First-principles data

| Compound | Space group | System | Theory | me* [m0] |
|---|---|---|---|---|
| In2Ga2P3As | Pmm2, orthorhombic | +2% [100] uniaxial strain | DFT (LDA) | 0.05 |